Computed values

crystal, space group, method, atomic volume [Å³/atom]
NTi2Zn MAX phase, -, BEEF-vdW, 13.4
tetragonal CoMn2Ni3W6, "P4mm, tetragonal", PET-OMat-S (machine-learned potential), 13.6